{"compound": "Mn3Sn", "space_group": "P63/mmc, hexagonal", "system": "FM ordering", "method": "GGA-PBE", "computed band gap Eg [eV]": 0.00, "expt.": "Mn3Sn (P63/mmc): band gap = 0 eV (a metal, no gap)"}